Calculated properties

Zr6N in P-31m was studied in DFT-LDA, where its calculated E_g equals 0.00 eV.

Within hybrid DFT (HSE06), SrPtAl in P-62m is found to have a calculated E_g of 0.00 eV.